Simulation summary

CaLaRu4Ge4 (P4/mmm), on the lattice of CaLaCo4Ge4
functional: DFT (PBEsol)
electronic density of states near the Fermi level (within about 0.2 eV): 0.684 states/eV per atom

MgLi2SiSe4 (I-42m)
functional: DFT (PBEsol)
θD from the mean sound velocity: 237.6 K

tetragonal BeZnPb2As4 (I-42m, no. 121)
functional: HLE17
reflectivity at 589 nm: 42.12 %
589 nm refractive index: 3.043
optical constant k at λ = 589 nm: 2.164
193 nm refractive index: 1.109
optical constant k at λ = 193 nm: 2.189

tetragonal Mg2STe (I-42d, no. 122)
functional: DFT (LDA)
me*: 0.19 m0

orthorhombic Sr4Ag3Sn (Pmm2, no. 25)
functional: hybrid DFT (HSE06)
electronic density of states near the Fermi level (within about 0.2 eV): 0.499 states/eV per atom

CaAgTeBr (R-3m)
functional: rMS-RPBEl
harmonic mean of the directional hole effective masses: 0.546 m0

Cs4RbAuO2Se (P4/mmm)
functional: AM05
compression modulus: 22 GPa

tetragonal Ca2Pt2Pd2P3 (I-4m2, no. 119)
functional: DFT (PBEsol)
average volume per atom: 17.5 Å^3/atom